Calculated properties

ωB97M(2) with measured sublimation enthalpies and rev-vdW-DF2's formation energy of the solid predicts that the reaction 5 Ti(C6H6)2(g) + 3 SiH3CH3(g) → Ti5Si3(s) + 10 C6H6(g) + 3/2 C2H4(g) + 6 H2(g) (remark: the same calculation in ωB97M-V missed its lab check) has a reaction enthalpy ΔH at T = 298 K of -4.16 eV.

ωB97M(2) with measured sublimation enthalpies gives the reaction WH2Cp2(g) + 10 O2(g) → W(s) + 10 CO2(g) + 6 H2(g) (remark: the same calculation in ωB97M-V missed its lab check) a reaction enthalpy ΔH at T = 298 K of -42.28 eV.

ωB97M(2) with measured sublimation enthalpies gives the reaction Ir(hfac)(CO)2(g) + chd(g) → Ir(s) + 7/6 C6H6(g) + 2 CF3CHO(g) + 2 CO(g) (chd: 1,3-cyclohexadiene, hfac: hexafluoroacetylacetonate) (remark: the same calculation in ωB97M-V missed its lab check) a reaction enthalpy ΔH at T = 298 K of 1.67 eV.

CCSD(T) with measured sublimation enthalpies and rev-vdW-DF2's formation energy of the solid predicts that the reaction ScCp3(g) + SiHCl3(g) + 5/2 H2(g) → ScSi(s) + 3 CpH(g) + 3 HCl(g) has a reaction enthalpy ΔH at T = 298 K of 4.03 eV.